Calculated properties

V monomer on Ir(100); PBEsol (remark: the same calculation in r2SCAN+rVV10 missed its lab check on metal adatoms); adsorption energy relative to the free atom (negative = bound): -6.924 eV
a single Mo adatom on two layers of pseudomorphic Cu on Pt(111); r2SCAN+rVV10 (remark: this method missed its lab check on metal adatoms; the adatom is metastable, as it's lower once it enters or rearranges the surface; it's partly embedded in the top layer; the program warned about an electronic state; functionals disagree on its spin; the slab's magnetism may be an artefact; the added element's arrangement is assumed); adsorption energy relative to the free atom (negative = bound): -2.923 eV
a single Pt adatom on Rh(111) under 3% of biaxial tension; PBEsol (remark: the same calculation in r2SCAN+rVV10 missed its lab check on metal adatoms); adsorption energy relative to the free atom (negative = bound): -5.258 eV